Simulation summary

1. H interstitial defect near the SiO2–GaN(1-100) interface, amorphous SiO2 layer, 3.5 Å away from interface 2, bonded to 1 oxygen when the charge is +1 and to 1 silicon when it is -1: HSE06 hybrid DFT (remark: one site in one model; shallow levels aren't counted; its depth differs with its charge) stable charge state at the VBM of GaN 1 e, most stable defect charge when the Fermi energy is at the bottom of the GaN conduction band -1 e